First-principles data

cubic Al1 Ru1 (Pm-3m, cubic), In diffusion by exchange with a vacancy, substitutional on the Ru site, paired with V_Ru by PBEsol on r²SCAN geometries (remark: the same calculation in r2SCAN missed its lab check; an upper bound) -> diffusion activation energy at constant vacancy concentration 2.30 eV